Simulation summary

rhombohedral indium oxide (In3O4) [R-3m, no. 166]
functional: r2SCAN+rVV10
magnetic moment: 0.00 μB/atom

w-indium mononitride
functional: r2SCAN
magnetic moment: 0.00 μB/atom

LiCu2VO4 [I-42m]
functional: r2SCAN+U
magnetic moment: 0.00 μB/atom

tetragonal In2Sb3O10 [P-42_1m, no. 113]
functional: PBEsol
magnetic moment: 0.00 μB/atom